| crystal | symmetry | theory | remark | result |
|---|---|---|---|---|
| tetragonal Ge1 Hg2 Sb4 Si1 | I4̄ | DFT (PBEsol) | without LO-TO splitting | highest-frequency Γ mode without LO–TO splitting 313 1/cm |
| tetragonal Zr-Ti-Ag compound ZrTi₂Ag | P4/mmm | DFT (PBEsol) | - | frequency of the lowest Γ-point optical mode (negative values denote imaginary frequencies) 102.8 1/cm; ρ_ph(300 K) in the ab plane 35.10 uOhm cm; ρ_c (phonon-limited, 300 K) 50.96 uOhm cm; dimensionless electron–phonon coupling λ_el-ph 0.346; electronic mean free path at T = 300 K 4.359 nm |